Task: estimate the r²SCAN with HSE06 band edges result for Al at the C position (AlC) in antifluorite Mg2C.
Answer: emission bandwidth at 300 K for hole capture by a center of charge -1 0.34 eV

Q: What does r²SCAN+rVV10 with HSE06 band edges give for an In-on-P antisite defect (InP) in ZB InP?
A: The luminescence band width at 300 K for capture of an electron by the defect with charge +1 is 0.28 eV.

Task: estimate the r²SCAN with HSE06 band edges result for F at the S position (FS) in NaS2 (space group I-42d) (site 16e at 0.03 0.25 0.3) (remark: further charges may be stable).
Answer: luminescence band width at 300 K for capture of an electron by the defect with charge 0 0.40 eV

Q: What does r²SCAN with HSE06 band edges give for O vacancy in BaSiO3 (space group P212121) (site 4a at 0.24 0.08 0.9) (remark: further charges may be stable)?
A: The luminescence band width at 300 K for capture of an electron by the defect with charge +1 is 0.81 eV.